Computed values

We ran r²SCAN on HSE06 geometries on O on N's site next to a vacancy of B in BN (F-43m) (charge 0, spin 1, about C3v symmetry, nucleus: B with 4 N at 1.52 to 1.58 Å, 1.52 Å from the atom with the most spin, mean of 6 alike) (remark: in a test radical the isotropic part was over 25% off the all-electron value) and found that its isotropic component of the boron-11 hyperfine interaction is -8.55 MHz and its dipolar hyperfine coupling T of ¹¹B (A∥ = a_iso + 2T) is 1.37 MHz.